Computed values

Within vdW-DF3-opt2, La2AlCd (No. 65) is found to have a density of states N(E) averaged over approximately EF ± 0.4 eV of 0.824 states/eV per atom.
MgZrTeO6 (No. 149) (+2% biaxial strain in the (11-20) plane) was studied in HSE06 hybrid DFT, where its calculated Eg equals 4.28 eV.
Within DFT-LDA, rock-salt TiC (Fm-3m) (+1% uniaxial strain along [110]) (remark: without LO-TO splitting) is found to have a highest optical phonon frequency at Γ of 557 1/cm.
Within HSE06+D3(BJ), BiSbTe2Br2 (Pm) is found to have a calculated Eg of 1.34 eV.